Computed values

Task: estimate the HSE06 hybrid DFT result for the (100) face of Ge2 Ir1 Pd1 (space group Pmn21) (7.3 Å thick layer).
Answer: calculated band gap 0.00 eV

Q: What does GGA-PBEsol give for Fe5Co3 (space group R-3m)?
A: The density of states within about 0.4 eV of the Fermi level is 0.683 states/eV per atom, the spin polarisation near the Fermi level is -34.24 % and the largest spin moment on one atom is 2.740 μB.

Task: estimate the r2SCAN meta-GGA result for the (100) face of Ce1 Pt1 Si1 (space group I41md) (10.2 Å thick layer).
Answer: density of states within about 0.2 eV of the Fermi level 2.003 states/eV per atom

Q: What does GGA-PBEsol give for Na2AlScTeSe3 (space group C2/m)?
A: The formation energy is -1.15 eV/atom.